First-principles data

compound	space group	system	theory	remark	result
Ge-I	-	substitutional Au atom, charge state -1, free-carrier scattering neglected, defect concentration 1 × 10²⁰ cm⁻³	HSE06 (partly with r²SCAN force constants) + T-matrix and Boltzmann transport	the same calculation in r2SCAN missed its lab check on dopants that give free carriers; rough, as its electronic state depends on the k-points; the force constants are rough	κ_L (300 K, boundary MFP 20 nm) 5.81 W/mK; κ_L (300 K, boundary MFP 100 nm) 9.63 W/mK; κ_L (300 K, boundary MFP 1000 nm) 13.4 W/mK
diamond (C)	-	Mn in an interstitial position, charge state +1, free-carrier scattering neglected, defect concentration 1 × 10²⁰ cm⁻³	r²SCAN + T-matrix and Boltzmann transport	this method missed its lab check on dopants that give free carriers; rough, as a distortion around the defect is nearly unstable	lattice thermal conductivity at room temperature with defect scattering from force-constant changes only (defect mass neglected) 388 W/mK
BN	F-43m	Ta on B's site, charge +2, no free-carrier scattering, 1e20 defects/cm³	PBEsol (partly with r²SCAN force constants) + T-matrix and Boltzmann transport	the same calculation in r2SCAN missed its lab check on dopants that give free carriers; from a small supercell, whose images affect the defect strongly	lattice thermal conductivity κ_L at room temperature in the mass-only approximation for defect scattering 324 W/mK
4H-SiC	-	La dopant on a C site, 4H polytype, off-center La on the hexagonal C site, charge state -1, free-carrier scattering neglected, defect concentration 1×10²⁰ cm⁻³, directionally averaged	r²SCAN + T-matrix and Boltzmann transport	this method missed its lab check on dopants that give free carriers	lattice thermal conductivity κ_L at room temperature in the mass-only approximation for defect scattering 148 W/mK
hexagonal GaN	-	Mg dopant on a Ga site, -1 charge state, excluding phonon scattering by free carriers, isotropic average	r²SCAN + T-matrix and Boltzmann transport	this method missed its lab check on dopants that give free carriers; the defect's scattering is probably a little low	lattice thermal conductivity at room temperature for a defect concentration of 1 × 10¹⁷ cm⁻³ 240 W/mK; lattice thermal conductivity κ_L (300 K, 1e18 defects/cm³) 239 W/mK; k_L (300 K, defect conc. 1e19 cm⁻³) 225 W/mK; κ_ph (T = 300 K, N_def = 1 × 10²⁰ cm⁻³) 166 W/mK; lattice thermal conductivity (LTC) with 1 × 10^21 defects/cm^3 at room temperature 75.6 W/mK
zinc blende GaAs	-	H dopant on an As site, neutral, off-site H, vacancy–interstitial-like, defect concentration 1×10²⁰ cm⁻³	HSE06 (partly with r²SCAN force constants) + T-matrix and Boltzmann transport	the same calculation in r2SCAN missed its lab check; from a small supercell, whose images affect the defect strongly; rough, as an atom is too loosely held to be harmonic	lattice thermal conductivity κ_L at room temperature in the mass-only approximation for defect scattering 37.5 W/mK; lattice thermal conductivity κ_L at room temperature including only the force-constant perturbation of the defect 12.9 W/mK
periclase (MgO)	-	Ni dopant on a Mg site, defect conc. 1E20/cm³, zero charge, 2 unpaired e⁻	r²SCAN + T-matrix and Boltzmann transport	this method missed its lab check; leaves out scattering by the defect's spin or reorientation	lattice thermal conductivity κ_L at room temperature in the mass-only approximation for defect scattering 46.5 W/mK; lattice thermal conductivity κ_L at room temperature including only the force-constant perturbation of the defect 52.9 W/mK
c-In2O3	-	Au dopant on an In site, In site with S6 symmetry, charge state +2, free-carrier scattering neglected	r²SCAN + T-matrix and Boltzmann transport	this method missed its lab check on dopants that give free carriers; the defect's scattering is probably a little low	lattice thermal conductivity at room temperature for a defect concentration of 1 × 10¹⁷ cm⁻³ 13.4 W/mK; lattice thermal conductivity κ_L (300 K, 1e18 defects/cm³) 13.4 W/mK; k_L (300 K, defect conc. 1e19 cm⁻³) 13.3 W/mK; κ_ph (T = 300 K, N_def = 1 × 10²⁰ cm⁻³) 12.2 W/mK; lattice thermal conductivity (LTC) with 1 × 10^21 defects/cm^3 at room temperature 7.95 W/mK
ZnInGaO4	R3m	V on Zn's site, ordered model, charge +3, no free-carrier scattering, averaged over directions	r²SCAN + T-matrix and Boltzmann transport	this method missed its lab check on dopants that give free carriers; the defect's scattering is probably a little low; the real, disordered material conducts heat much less well	lattice thermal conductivity at room temperature for a defect concentration of 1 × 10¹⁷ cm⁻³ 24.7 W/mK; lattice thermal conductivity κ_L (300 K, 1e18 defects/cm³) 24.5 W/mK; k_L (300 K, defect conc. 1e19 cm⁻³) 23.0 W/mK; κ_ph (T = 300 K, N_def = 1 × 10²⁰ cm⁻³) 17.0 W/mK; lattice thermal conductivity (LTC) with 1 × 10^21 defects/cm^3 at room temperature 9.17 W/mK
wurtzite ZnO	P63mc	Hf on Zn's site, charge +2, no free-carrier scattering, 1e20 defects/cm³, averaged over directions	PBEsol (partly with r²SCAN force constants) + T-matrix and Boltzmann transport	the same calculation in r2SCAN missed its lab check on dopants that give free carriers; the defect's scattering is probably a little low; the change in the bonds probably reaches beyond the atoms calculated	lattice thermal conductivity κ_L at room temperature including only the force-constant perturbation of the defect 30.6 W/mK
monoclinic Ga2O3	-	W dopant on a Ga site, octahedrally coordinated Ga site, charge state +3, 1×10²⁰ defects per cm³, excluding scattering by free carriers, lattice constants a > c > b	r²SCAN + T-matrix and Boltzmann transport	this method missed its lab check on dopants that give free carriers; the defect's scattering is probably a little low; the change in the bonds probably reaches beyond the atoms calculated	lattice thermal conductivity κ_lat in the [100] direction at room temperature 8.45 W/mK; κ_ph (∥ b, T = 300 K) 13.0 W/mK; lattice thermal conductivity perpendicular to the ab plane at room temperature 11.1 W/mK
Si-I	-	substitutional Nb atom, defect density 1e20 cm-3, -1 charge state, 2 unpaired spins, electron-phonon scattering not included	PBEsol (partly with r²SCAN force constants) + T-matrix and Boltzmann transport	the same calculation in r2SCAN missed its lab check on dopants that give free carriers; leaves out scattering by the defect's spin or reorientation; from a small supercell, whose images affect the defect strongly	κ_L (300 K, boundary MFP 20 nm) 10.9 W/mK; κ_L (300 K, boundary MFP 100 nm) 19.2 W/mK; κ_L (300 K, boundary MFP 1000 nm) 28.6 W/mK
alpha-Al2O3	R-3c, no. 167	H in an interstitial position, charge state +1, free-carrier scattering neglected, defect concentration 1 × 10²⁰ cm⁻³, directionally averaged	r²SCAN + T-matrix and Boltzmann transport	this method missed its lab check on dopants that give free carriers; the defect's scattering is probably a little low	κ_L (300 K, boundary MFP 20 nm) 12.2 W/mK; κ_L (300 K, boundary MFP 100 nm) 20.5 W/mK; κ_L (300 K, boundary MFP 1000 nm) 30.6 W/mK
zinc blende InP	F-43m, no. 216	B dopant on a P site, charge state -2, free-carrier scattering neglected, defect concentration 1 × 10²⁰ cm⁻³	HSE06 (partly with r²SCAN force constants) + T-matrix and Boltzmann transport	the same calculation in r2SCAN missed its lab check on dopants that give free carriers; the defect's scattering is probably a little low	κ_L (300 K, boundary MFP 20 nm) 4.12 W/mK; κ_L (300 K, boundary MFP 100 nm) 10.2 W/mK; κ_L (300 K, boundary MFP 1000 nm) 24.5 W/mK
wurtzite AlN	-	Ca dopant on an Al site, charge state -1, free-carrier scattering neglected, defect concentration 1 × 10²⁰ cm⁻³	PBEsol (partly with r²SCAN force constants) + T-matrix and Boltzmann transport	the same calculation in r2SCAN missed its lab check on dopants that give free carriers; the defect's scattering is probably a little low	300 K lattice thermal conductivity k_⊥c 151 W/mK; κ_ph(300 K) along c 143 W/mK
zinc blende GeSi	-	Bi dopant on a Ge site, ordered structure, +1 charge state, electron-phonon scattering neglected	PBEsol (partly with r²SCAN force constants) + T-matrix and Boltzmann transport	the same calculation in r2SCAN missed its lab check on dopants that give free carriers; the real, disordered material conducts heat much less well	lattice thermal conductivity at room temperature for a defect concentration of 1 × 10¹⁷ cm⁻³ 107 W/mK; lattice thermal conductivity κ_L (300 K, 1e18 defects/cm³) 97.7 W/mK; k_L (300 K, defect conc. 1e19 cm⁻³) 75.1 W/mK; κ_ph (T = 300 K, N_def = 1 × 10²⁰ cm⁻³) 40.4 W/mK; lattice thermal conductivity (LTC) with 1 × 10^21 defects/cm^3 at room temperature 14.4 W/mK
zinc blende BP	F-43m, no. 216	Sb dopant on a B site, charge state +2, free-carrier scattering neglected, defect concentration 1 × 10²⁰ cm⁻³	HSE06 (partly with r²SCAN force constants) + T-matrix and Boltzmann transport	the same calculation in r2SCAN missed its lab check on dopants that give free carriers; from a small supercell, whose images affect the defect strongly	lattice thermal conductivity κ_L at room temperature in the mass-only approximation for defect scattering 148 W/mK; lattice thermal conductivity κ_L at room temperature including only the force-constant perturbation of the defect 303 W/mK
zinc blende GaP	F-43m, no. 216	Zr dopant on a Ga site, +1 charge state, excluding phonon scattering by free carriers	PBEsol (partly with r²SCAN force constants) + T-matrix and Boltzmann transport	the same calculation in r2SCAN missed its lab check on dopants that give free carriers; the defect's scattering is probably a little low; from a small supercell, whose images affect the defect strongly	lattice thermal conductivity at room temperature for a defect concentration of 1 × 10¹⁷ cm⁻³ 96.1 W/mK; lattice thermal conductivity κ_L (300 K, 1e18 defects/cm³) 90.1 W/mK; k_L (300 K, defect conc. 1e19 cm⁻³) 65.6 W/mK; κ_ph (T = 300 K, N_def = 1 × 10²⁰ cm⁻³) 33.6 W/mK; lattice thermal conductivity (LTC) with 1 × 10^21 defects/cm^3 at room temperature 13.5 W/mK